First-principles data

monoclinic hafnia, phosphorus substituting for oxygen, charge +1, on the O site with 3 Hf at 2.04 to 2.14 Å, atom: Hf with 6 O at 2.04 to 2.23 Å and 1 P at 2.48 Å, 2.3 Å from the defect; r2SCAN; ground-state Bader charge of Hf: 2.48 e; shift in the QTAIM atomic charge of Hf from its value in the defect-free crystal: -0.17 e